Simulation summary

| crystal | symmetry | system | theory | remark | result |
|---|---|---|---|---|---|
| Si | Fd-3m, no. 227 | ordered substitutional alloy with Sb occupying 1/16 of the Si sites, Si15Sb (F-43m), uncharged cell, pure shear stress on (111) along [11-2], other stresses zero | r²SCAN | - | Si–Si distance for the most elongated Si–Si neighbor pair under 0% shear strain 2.369 Å; Si–Si distance for the most elongated Si–Si neighbor pair under 1.4% shear strain 2.370 Å; Si–Si distance for the most elongated Si–Si neighbor pair under 3.5% shear strain 2.371 Å; Si–Si distance for the most elongated Si–Si neighbor pair under 7% shear strain 2.376 Å; Si–Si distance for the most elongated Si–Si neighbor pair under 10.5% shear strain 2.382 Å; Si–Si distance for the most elongated Si–Si neighbor pair under 14% shear strain 2.389 Å |
| MoSi2 | I4/mmm, no. 139 | C11b phase, strained along the (100) normal, no lateral cell relaxation | r²SCAN | - | length of the most stretched Si–Si bond at 15% tensile strain 2.796 Å |
| WSi2 | I4/mmm, no. 139 | C11b, compression ∥ [001], all other σ_ij = 0 | r²SCAN | past the first instability in r2SCAN | d(Si–Si) of the most stretched bond at a compressive strain of 18% 2.656 Å; d(Si–Si) of the most stretched bond at a compressive strain of 20% 2.665 Å; d(Si–Si) of the most stretched bond at a compressive strain of 22% 2.670 Å; d(Si–Si) of the most stretched bond at a compressive strain of 24% 2.671 Å; d(Si–Si) of the most stretched bond at a compressive strain of 26% 2.685 Å; d(Si–Si) of the most stretched bond at a compressive strain of 28% 2.697 Å |
| CoSi2 | Fm-3m | fluorite-type structure, in tension along [100], other stresses relaxed | r²SCAN | run without spin, though a magnetic state lies lower at the highest stress; past the first instability in r2SCAN | length of the most stretched Si–Si bond at 15% tensile strain 3.055 Å; length of the most stretched Si–Si bond at 17.5% tensile strain 3.121 Å; length of the most stretched Si–Si bond at 20% tensile strain 3.188 Å; length of the most stretched Si–Si bond at 22.5% tensile strain 3.254 Å; length of the most stretched Si–Si bond at 25% tensile strain 3.320 Å; length of the most stretched Si–Si bond at 27.5% tensile strain 3.387 Å |